{"formula": "CdMgO6Zn4", "sg": "P3m1, trigonal", "xc": "mBJ", "hole effective mass mh* harmonically averaged over directions [m0]": 1.362}